Simulation summary

optB88-vdW//r2SCAN+rVV10 run on TiN(111), with a full layer of NH in the places of the next N, reaction N-H* + RuCp2 → N-Ru(C5H5)* + CpH (RuCp2 = bis(cyclopentadienyl)ruthenium), 0.93 nm² cell (remark: not checked against measurements; the gaseous product is hardly bound there) finished: reaction energy with the products still adsorbed, referenced to the separated reactants = 1.53 eV
optB88-vdW//r2SCAN+rVV10 run on a-Si3N4 (F: 4.3 nm⁻², NH: 4.3 nm⁻²), reaction F* + Hf(OtBu)4 → OtBu* + HfF(OtBu)3 (Hf(OtBu)4 = tetrakis(tert-butoxo)hafnium), cell footprint 1.16 nm² (remark: not checked against measurements; its edge-sharing tetrahedra may be unusually reactive; one patch of a glass that a learned potential made; the slab has a lower form) finished: reaction energy with the products still adsorbed, referenced to the separated reactants = -1.98 eV, overall reaction energy, separated reactants to separated products = -0.38 eV, gaseous product desorption energy = 1.61 eV
rev-vdW-DF2//r2SCAN+rVV10 run on O-MoOF3*-bearing amorphous Al2O3 surface with 7.2 OH per nm², made by O-H* + MoOF4 → O-MoOF3* + HF, reaction MoOF3* + H2 → MoHF3(OH)*, cell footprint 1.11 nm² (remark: not checked against measurements; one patch of a glass that a learned potential made; the slab has a lower form) finished: reaction energy with the products still adsorbed, referenced to the separated reactants = 1.03 eV
r2SCAN+rVV10 run on clean (001) surface of C54-TiSi2, reaction C2H5O* → C2H4 + OH* at a full inhibitor layer of ethanol (bound by EtOH → C2H5O* + H*; 5.1 per nm²), cell footprint 1.57 nm² (remark: this method missed its lab check on layers' densities and losses; the slab has a lower form) finished: energy of reaction to the adsorbed products = 0.78 eV, energy of reaction to the separated products = 1.20 eV, gaseous product desorption energy = 0.42 eV
rev-vdW-DF2//r2SCAN+rVV10 run on bare tungsten(110), reaction [C4H9S]* + HfCl4 → Cl* + [C4H9S]HfCl3* at a full inhibitor layer of butanethiol (bound by BuSH → C4H9S* + ½ H2; 6.1 per nm²), less one molecule per cell,, cell footprint 1.48 nm² (remark: not checked against measurements; the reference layer relaxed to a lower form) finished: reaction energy with the products still adsorbed, referenced to the separated reactants = -0.90 eV, overall reaction energy, separated reactants to separated products = 1.56 eV
optB88-vdW//r2SCAN+rVV10 run on a-HfO2 (6.7 OH/nm²), reaction C8H11O3Si* + H2O → C8H12O3Si + OH* at a full inhibitor layer of trimethoxy(phenyl)silane (bound by SiPh(OMe)3 + H* → SiC8H11O2* + CH4O; 2.5 per nm²), cell footprint 1.19 nm² (remark: r2SCAN+rVV10 missed its lab check on layers' densities and losses; one patch of a glass that a learned potential made) finished: reaction energy with the products still adsorbed, referenced to the separated reactants = 0.39 eV, overall reaction energy, separated reactants to separated products = 1.20 eV, gaseous product desorption energy = 0.81 eV
optB88-vdW//r2SCAN+rVV10 run on bare copper(111), reaction Ru(EtCp)(NC4H4) → Ru(EtCp)* + NC4H4* (Ru(EtCp)(NC4H4) = (ethylcyclopentadienyl)(pyrrolyl)ruthenium) at a full inhibitor layer of aniline (bound by aniline → C6H6N* + ½ H2; 5.4 per nm²), less one molecule per cell,, cell footprint 1.48 nm² (remark: not checked against measurements; a surface atom is drawn up, over an unknown barrier) finished: reaction energy with the products still adsorbed, referenced to the separated reactants = 0.94 eV
rev-vdW-DF2//r2SCAN+rVV10 run on a-SiO2 (4.1 OH/nm²), reaction O-H* + MoCl5 → O-MoCl4* + HCl at a full inhibitor layer of octylphosphonic acid (bound by OctPO3H2 + OH* → PC8H18O3* + H2O; 4.1 per nm²), less one molecule per cell,, cell footprint 1.45 nm² (remark: not checked against measurements; one patch of a glass that a learned potential made; the reference layer relaxed to a lower form; the slab has a lower form) finished: reaction energy with the products still adsorbed, referenced to the separated reactants = -0.58 eV
r2SCAN+rVV10 run on Si-OH/Ge-H-terminated Si0.5Ge0.5(100), every dimer having OH on its Si and H on its Ge, on alternate sides of the row, reaction Mo(CO)6 → Mo(CO)5* + CO, cell footprint 1.22 nm² (remark: not checked against measurements; one random arrangement of the alloy) finished: reaction energy with the products still adsorbed, referenced to the separated reactants = 0.17 eV, overall reaction energy, separated reactants to separated products = 0.42 eV, gaseous product desorption energy = 0.26 eV
rev-vdW-DF2//r2SCAN+rVV10 run on bare molybdenum(110), reaction C4H7O* + H2 → C4H8O + H* at a full inhibitor layer of butanoic acid (bound by nPrCOOH → C4H7O* + O* + ½ H2; 3.9 per nm²), cell footprint 1.54 nm² (remark: r2SCAN+rVV10 missed its lab check on layers' densities and losses) finished: reaction energy with the products still adsorbed, referenced to the separated reactants = -0.26 eV, overall reaction energy, separated reactants to separated products = 1.28 eV, net reaction energy with reactants and products at infinite separation and the surface annealed = 1.08 eV, gaseous product desorption energy = 1.54 eV
rev-vdW-DF2//r2SCAN+rVV10 run on amorphous MoO3 with 4.1 OH per nm² (a model of molybdenum's native oxide), carrying the product of Ru(dmbd)(CO)3 → Ru(dmbd)(CO)2* + CO, reaction Ru(dmbd)(CO)2* + H2 → Ru(dmbd)(CO)2(H2) (which leaves the surface), cell footprint 1.46 nm² (remark: not checked against measurements; a structure isn't fully relaxed; its electronic state is in doubt; one patch of a glass that a learned potential made; the precursor's own reaction is doubtful) finished: reaction energy with the products still adsorbed, referenced to the separated reactants = 0.49 eV, gaseous product desorption energy = 0.75 eV
rev-vdW-DF2//r2SCAN+rVV10 run on uncovered cubic TaN(100) in a distorted form, reaction Ru(chd)(CO)3 → RuC9H8O3* (in which its C bonds to the surface's N; Ru(chd)(CO)3 = tricarbonyl(1,3-cyclohexadiene)ruthenium), cell footprint 1.54 nm² (remark: not checked against measurements; a structure isn't fully relaxed; its electronic state is in doubt; the ideal slab's distortion is peculiar to this cell) finished: reaction energy with the products still adsorbed, referenced to the separated reactants = -2.29 eV
rev-vdW-DF2//r2SCAN+rVV10 run on OH-terminated wz-CoO(0001), 5.7 bridge-bonded OH per nm², a model for cobalt's native oxide, reaction O-H* + RuCpEt(CO)2 → O-Ru(C5H5)(CO)2* + C2H6 (RuCpEt(CO)2 = dicarbonyl(cyclopentadienyl)(ethyl)ruthenium), cell footprint 1.40 nm² (remark: not checked against measurements; this method nearly closes the oxide's gap) finished: reaction energy with the products still adsorbed, referenced to the separated reactants = -0.22 eV, overall reaction energy, separated reactants to separated products = 0.07 eV, gaseous product desorption energy = 0.30 eV
optB88-vdW//r2SCAN+rVV10 run on (2×1)-reconstructed Si(100) with each dimer capped by one NH2 and one H (NH2 groups all on the same side of the row), reaction Si-H* + MoOCl4 → Si-MoOCl3* + HCl, cell footprint 1.18 nm² (remark: not checked against measurements) finished: reaction energy with the products still adsorbed, referenced to the separated reactants = -0.73 eV, overall reaction energy, separated reactants to separated products = -0.60 eV, gaseous product desorption energy = 0.13 eV
HSE06-D3(BJ)//r2SCAN+rVV10 run on Mo(cht)(CO)2*-decorated amorphous Ta2O5 (4.7 OH per nm²), made by Mo(cht)(CO)3 → Mo(cht)(CO)2* + CO, reaction Mo(cht)(CO)2* + H2 → MoH(CO)2(cht·H)* (with further changes of bonds), cell footprint 1.27 nm² (remark: not checked against measurements; one patch of a glass that a learned potential made; other bonds change too; the slab has a lower form) finished: reaction energy with the products still adsorbed, referenced to the separated reactants = 0.21 eV
RPBE//r2SCAN+rVV10 run on disordered RuO2 layer on Ru(0001), with 3.8 OH per nm² (a model of ruthenium's native oxide), reaction Hf(MeCp)2Me2 → Hf(MeCp)2Me* + Me* (Hf(MeCp)2Me2 = dimethylbis(methylcyclopentadienyl)hafnium), cell footprint 1.57 nm² (remark: not checked against measurements; its electronic state is in doubt; one patch of a glass that a learned potential made) finished: reaction energy with the products still adsorbed, referenced to the separated reactants = -0.25 eV